DFT results

compound; symmetry; case; functional; remark; E_f [eV]
SrMgInAl2; No. 44; neutral Mg on the Al site (8-fold site), supercell size: 25 atoms, reference: pure elements; HSE; doubtful: it includes the strain energy of another functional's geometry; 0.17
RuPt12Pd3; P4/mmm; neutral Pt vacancy (site 4 of 5), 32-atom cell, from the pure elements; HSE; doubtful: it includes the strain energy of another functional's geometry; 1.14
Mg4SnSiO8; P3m1; neutral O vacancy (site 3 of 4), 42-atom cell, from the pure elements; SCAN; doubtful: it includes the strain energy of another functional's geometry; 6.74
ZrMoSeTe3; P3m1; neutral Zr vacancy, 24-atom cell, from the pure elements; r2SCAN+rVV10; -; 4.18
Ti5GaSi2; No. 140; neutral vacant Ga site, supercell size: 32 atoms, reference: pure elements; r²SCAN; -; 3.87
Fe2CoPt2Ni3; No. 99; neutral Ni on the Fe site (next to 4 Co, 4 Ni and 4 Pt), supercell size: 32 atoms, reference: pure elements; GGA-PBEsol; -; 0.35
YAsTe; P4/nmm; neutral As vacancy, 48-atom cell, from the pure elements; GGA-PBEsol; -; 1.30
Sr3Pd2As3; P21/m; neutral Pd vacancy, 32-atom cell, from the pure elements; PET-OMat-S (machine-learned potential); -; 0.92
Zr2Ta2WC5; Cm; neutral C vacancy (site 3 of 5), 30-atom cell, from the pure elements; PET-MAD-S 1.6 (machine-learned potential); -; 0.89
MgY3N; Pm-3m; neutral Y vacancy, 40-atom cell, from the pure elements; HSE; doubtful: it includes the strain energy of another functional's geometry; 2.45
TiSnSSe3; P3m1; neutral Se-on-S antisite (next to 3 Ti), 36-atom cell, from the pure elements; MACE-MPA-0+D3(BJ) (machine-learned potential); -; 0.31
Hf2V3Co; No. 166; neutral Hf on the vanadium site, supercell size: 24 atoms, reference: pure elements; r²SCAN; -; 0.92